Calculated properties

PW6B95-D3(BJ)//ωB97X-D3(BJ) predicts that the precursor complex in the gas-phase ligand metathesis of TaCl5 with SiH3N(CH3)2 yielding Ta(N(CH3)2)Cl4 and SiH3Cl (multiplicity: singlet) (remark: not checked against measurements) has an enthalpy at 298 K relative to the separated reactants of -83.6 kJ/mol.
PW6B95-D3(BJ)//ωB97X-D3(BJ) gives the reactant complex of the gas-phase ligand exchange Si(CH3)3(N(CH3)2) + Zn(C2H5)2 → Si(CH2CH3)(CH3)2(N(CH3)2) + Zn(C2H5)(CH3) (singlet) (remark: not checked against measurements) an enthalpy at 298 K relative to the separated reactants of -35.1 kJ/mol.